YAl₃N₄ (Cm), Zn_Al defect, ordered-alloy cell, site 2a, N coordination number 4, mean interatomic distance to these N atoms 1.96 Å; DFT-HSE06 (remark: this charge state isn't settled); distance from the Zn atom to its nearest neighbour, N (charge +3): 1.91 Å; displacement of the Zn atom from the lattice site (charge +3): 0.73 Å; distance from the Zn atom to its nearest neighbour, N (charge 0): 2.04 Å; displacement of the Zn atom from the lattice site (charge 0): 0.14 Å; distance from the Zn atom to its nearest neighbour, N (charge -1): 2.07 Å; displacement of the Zn atom from the lattice site (charge -1): 0.04 Å